First-principles data

Calculations on Mg2ZnC3N6 (C2/m, #12) (under 4 GPa pressure) with HSE06 yield a theoretical band gap Eg of 4.4 eV.